| formula | symmetry | system | method | remark | lowest charge state that is stable [e] |
|---|---|---|---|---|---|
| cubic GaAl3P4 | P-43m | cobalt on the aluminum site (Co_Al), an ordered alloy | HSE06 | this method missed its lab check | -1 |
| cubic Sc2O3 | - | tantalum on the scandium site (Ta_Sc), on the 24d site with 6 O neighbours at a mean 2.12 Å | r2SCAN with HSE06 band edges | a charge may not be stable | -3 |
| m-HfO2 | - | tungsten on the hafnium site (W_Hf) | DD-RSH-CAM | a further charge may be stable | -4 |
| triclinic Ge4Se3S | P-1 | molybdenum interstitial (Mo_i), an ordered alloy | DD-RSH-CAM | a lower state may be missing; a charge may not be stable; a further charge may be stable; this method missed its lab check | -2 |
| 1T-HfS2 | P-3m1 | Pd on Hf's site | HSE06 | a further charge may be stable; a lower state may be missing | -2 |
| monoclinic YAl3N4 | Cm | barium on the aluminum site (Ba_Al), an ordered alloy, on the 2a site with 4 N neighbours at a mean 1.96 Å | HSE06 | a further charge may be stable; not checked against measurements | -1 |
| cubic InAl3P4 | P-43m | copper on the aluminum site (Cu_Al), an ordered alloy | r2SCAN with HSE06 band edges | this method missed its lab check | -2 |
| rhombohedral Pb2ZrTiO6 | R3m | iron on the zirconium site (Fe_Zr) | DD-RSH-CAM | the carriers may be the host's own; a charge may not be stable; this method missed its lab check | -4 |